First-principles data

RPBE//rev-vdW-DF2 predicts that CO* dissociation to C* and O* on Ni2Al3(10-11) terminated by Al (remark: not checked against measurements) has a Δ_rE for separately adsorbed species of -2.36 eV.